First-principles data

formula	symmetry	method	shear modulus of elasticity [GPa]	Young's modulus E [GPa]
tetragonal Ba3Hf5O13	I-4m2	r²SCAN	86	222
monoclinic ZnInAl2AsSe4	C2	r2SCAN+rVV10	27	69
trigonal Hf9SbTe17	P3m1	r²SCAN	15	36
hexagonal In3Zr6N4	P-6m2	r²SCAN	78.5	201